Computed values

the reaction Ru(C6H6)(tmm)* → Ru(tmm)* + C6H6* on Ru(0001), tmm: trimethylenemethane by rev-vdW-DF2 (remark: this method missed its lab check; the path may rise further; only an estimate, as no saddle converged) → activation barrier from the adsorbed reactant 1.20 eV, energy of the transition state relative to the gas-phase reactant -0.53 eV